Computed values

crystal & space group & case & functional & remark & result & experiment \\
\hline
Ti5RuFe4 & P4/mmm & +0.8% uniaxial strain along [110] & SCAN & - & calculated electronic band gap 0.00 eV & - \\
ordered Ba₀.₅Sr₀.₅O & P-6m2, no. 187 & under uniaxial strain of +2% in the [11-20] direction & GW (G0W0 from PBE) & - & calculated electronic band gap 3.99 eV & - \\
Hg7S2Te5 & R3m & - & LDA & doubtful: it includes the strain energy of another functional's geometry & heat of formation -0.07 eV/atom & - \\
La₆WO₁₂ & R-3, no. 148 & - & GW (G0W0 from r2SCAN) & - & calculated electronic band gap 5.02 eV & - \\
LaRuMnSi₂ & I-4m2, no. 119 & - & r2SCAN & without LO-TO splitting & highest Γ-point phonon frequency 360 cm-1 & - \\
Mg₂Zn₂SSe₂Te & Amm2, no. 38 & - & LDA & - & hole effective mass (harmonic mean over directions) 0.302 m_e & - \\
ZnO & R3m, no. 160 & -3% (10-10) biaxial strain, out-of-plane dimension fixed & HSE06 & - & calculated electronic band gap 2.52 eV & unstrained ZnO (P63mc): band gap = 3.2 eV (300 K) \\
Cu2PbS2Te & Imm2 & - & MACE-MPA-0 (machine-learned potential) & doubtful: it relaxed to a cell whose proportions differ from the given one's by over 8%; without LO-TO splitting & highest Γ-point phonon frequency 272 cm-1 & - \\